{"compound": "AgLu₃O₆", "space_group": "P1̄", "method": "HSE12", "CBM effective mass [m_e]": 1.41}
{"compound": "GaIn₃Te₂Se₂", "space_group": "Cm", "method": "HSE06+D3(BJ)", "CBM effective mass [m_e]": 0.14}
{"compound": "Mg₂CaAsP", "space_group": "P3̄m1", "system": "(2+2) SL", "method": "DFT-r2SCAN", "CBM effective mass [m_e]": 0.43}
{"compound": "Al₃GaP₂Sb₂", "space_group": "P4̄m2", "method": "DFT-PBEsol", "CBM effective mass [m_e]": 0.38}